Q: What does HSEsol give for MnTiF6 (P-1) (remark: doubtful)?
A: The direction-averaged hole mass m_h (harmonic mean) is 1.511 m_0.

Q: What does LDA give for MnFeRhGe (F-43m) (-1.6% biaxial strain in the (111) plane)?
A: The theoretical VBM–CBM gap is 0.00 eV.

Task: estimate the LDA result for Co₃Ni₂Si₅ (P4/mmm).
Answer: magnetic moment per atom 0.08 μB/atom

Task: estimate the HSE result for H₃HgK (Pm3̄m).
Answer: electronic DOS in a window of about ±0.2 eV centered on the Fermi energy 0.101 states/eV per atom

Q: What does LDA give for AlB2-type B₂Mo?
A: The electronic DOS in a window of about ±0.2 eV centered on the Fermi energy is 0.472 states/eV per atom and the mean magnitude of the group velocity on the Fermi surface is 6.683 10⁵ m/s.

Q: What does HSE give for Ag₄As₂Hg (R3̄m)?
A: The electronic DOS in a window of about ±0.2 eV centered on the Fermi energy is 0.222 states/eV per atom.

Task: estimate the r²SCAN result for AgCuHgSnTe₄ (I4̄) (ε_biax = +2.25% in the (001) plane, all other strains zero).
Answer: average nearest-neighbour interatomic distance 2.701 Å, shortest Te nearest-neighbour distance 2.606 Å and distance from tellurium to the furthest atom in its first coordination sphere 2.919 Å

Task: estimate the r²SCAN result for AlCuO₅Sc₂ (P3m1) (remark: doubtful: it includes the strain energy of another functional's geometry).
Answer: ΔE_f -2.79 eV atom⁻¹

Task: estimate the mBEEF result for O₆PbTa₂ (Pmma) (remark: doubtful: it includes the strain energy of another functional's geometry).
Answer: ΔE_f -2.67 eV atom⁻¹

Q: What does PBEsol+DMFT give for Co₂Mn₄Pd₃ (C2/m)?
A: The largest screened d-shell local moment in the paramagnetic phase is 3.604 μB and the largest instantaneous d-shell magnetic moment is 3.750 μB.

Task: estimate the HSE06+D3(BJ) result for C₂₈H₂₂O₂S₄ (P2₁/c) (P = 1 GPa).
Answer: theoretical lowest direct band-gap energy E_dir 1.869 eV

Q: What does PET-OMat-S (machine-learned potential) give for CoPt₁₂Re₃ (P4/mmm)?
A: The bulk modulus B is 246 GPa.

Q: What does GGA-PBEsol give for WCo12 (Im-3)?
A: The electronic DOS in a window of about ±0.4 eV centered on the Fermi energy is 1.280 states/eV per atom, the spin polarization ratio near the Fermi energy is -47.19 % and the maximum atom-resolved spin moment is 1.410 μB.

Q: What does GGA-PBEsol give for Ag₃Ti (I4/mmm)?
A: The electronic DOS in a window of about ±0.2 eV centered on the Fermi energy is 0.793 states/eV per atom, the mean magnitude of the group velocity on the Fermi surface is 2.957 10⁵ m/s, the spin polarization ratio near the Fermi energy is 14.48 %, the isotropic shear modulus μ (Hill approximation) is 41.47 GPa, the VRH Young's modulus is 112.4 GPa and the stiffness matrix element C11 is 165.2 GPa.

Task: estimate the BEEF-vdW result for Fe₂PdRh₅ (I4/mmm).
Answer: ΔE_f -0.03 eV atom⁻¹

Q: What does r²SCAN+D3(BJ) give for F (I4/m) (P = 8 GPa)?
A: The direction-averaged hole mass m_h (harmonic mean) is 3.557 m_0.